| compound | space group | theory | remark | largest site-resolved magnetic moment [μ_B] | magnetization [T] | magnitude of the spin polarization at the Fermi level [%] |
|---|---|---|---|---|---|---|
| Hf | P-62m, hexagonal | DFT (r2SCAN) | the magnetic order is undecided | 0.31 | 0.02 | 1 |